compound, space group, theory, result, measured
InZn2AsSe2, "Imm2, No. 44", r2SCAN+rVV10, density 5.43 g/cm³; energy above competing phases 40 meV/atom; cohesive energy 3.04 eV/atom, -
Ca3SiF10, "C2/m, No. 12", DFT (r2SCAN), density 2.70 g/cm³; cohesive energy 5.25 eV/atom, -
BiMg2KTe, "Pnma, No. 62", r2SCAN+rVV10, density 4.24 g/cm³; energy above competing phases -3 meV/atom; cohesive energy 2.71 eV/atom, -
ordered Ge0.6Si0.4, "P41212, No. 92", r2SCAN+rVV10, density 4.17 g/cm³; energy above competing phases 44 meV/atom; cohesive energy 4.32 eV/atom, -
CaCO3, R3m, DFT (r2SCAN), density 2.93 g/cm³; energy above competing phases 55 meV/atom; cohesive energy 6.02 eV/atom, "CaCO3 (R-3c): cohesive energy = 2849.3 kJ/mol (298.15 K, enthalpy of atomisation at 298 K); CaCO3 (calcite, R-3c): density = 2.7 g/cm³"
MoTi2Te2S4, "R-3m, No. 166", DFT (r2SCAN), density 4.73 g/cm³; energy above competing phases 32 meV/atom; cohesive energy 4.58 eV/atom; states at Fermi level 0.13 per eV per atom, -
ZrCuSiAs-type LaZnAsO, P4/nmm, DFT (r2SCAN), density 6.43 g/cm³; energy above competing phases -130 meV/atom; cohesive energy 4.86 eV/atom, -
NiZrAs, "Pnma, No. 62", DFT (r2SCAN), density 8.13 g/cm³; energy above competing phases 2 meV/atom; cohesive energy 5.36 eV/atom; states at Fermi level 0.45 per eV per atom, -
ScBaSbS, "P4/nmm, No. 129", r2SCAN+rVV10, density 4.87 g/cm³; energy above competing phases 102 meV/atom; cohesive energy 4.77 eV/atom; states at Fermi level 0.10 per eV per atom, -
Ti2Re, I4/mmm, DFT (r2SCAN), density 9.73 g/cm³; energy above competing phases 19 meV/atom; cohesive energy 5.96 eV/atom; states at Fermi level 0.55 per eV per atom, -
Mg3SiO, "P4/mbm, No. 127", hybrid DFT (HSE06), density 2.65 g/cm³; energy above competing phases 192 meV/atom, -
TiCoSn, F-43m, DFT (r2SCAN), density 7.17 g/cm³; energy above competing phases 91 meV/atom; cohesive energy 4.47 eV/atom; states at Fermi level 1.41 per eV per atom, -